crystal & symmetry & system & theory & Sn isomer shift relative to CaSnO3 or SnO2 [mm/s] & tin quadrupole splitting Δ [mm/s] & electric field gradient Vzz at Sn [×10²¹ V/m²] & Sn-site field-gradient asymmetry parameter \\
\hline
C10H8N2O2S2Sn & P-1 & 119Sn Mössbauer resonance & r2SCAN+rVV10 & 3.08 & 2.10 & -24.3 & 0.51 \\